Simulation summary

Q: What does r2SCAN meta-GGA give for the (111) surface of intermetallic NdNi4Cd [F-43m] (terminated by a half layer of Cd, with Ni beneath)?
A: The work function is 3.86 eV.

Task: estimate the r2SCAN meta-GGA result for the (021) surface of Ba4Ir3O10 (barium iridium oxide) [Cmce] (Ir-terminated, with BaO beneath).
Answer: work function 3.21 eV

Task: estimate the r2SCAN meta-GGA result for the (110) surface of quadruple perovskite CaCu3Ru4O12 (terminated by 2 O, with O beneath).
Answer: work function 4.94 eV

Task: estimate the r2SCAN meta-GGA result for the (01-12) surface of intermetallic CaSc3Rh4 [R-3m] (terminated by 2 Rh, with 2 Sc beneath).
Answer: work function 4.17 eV

Task: estimate the r2SCAN meta-GGA result for the (001) surface of intermetallic HfZr3Ga2 [Fmm2] (Zr-terminated, with 2 Ga beneath).
Answer: work function 3.27 eV

Q: What does r2SCAN meta-GGA give for the (20-1) surface of La2Y3Pd2 [C2/m] (ending in La over Y)?
A: The work function is 2.58 eV.

Q: What does r2SCAN meta-GGA give for the (0001) surface of U2N2Se [P-3m1] (U-terminated, with N beneath)?
A: The work function is 2.63 eV.

Task: estimate the r2SCAN meta-GGA result for the (11-21) surface of NbMnGe (niobium manganese germanide) [P-62m] (terminated by 2 Ge, with 2 Nb beneath).
Answer: work function 4.49 eV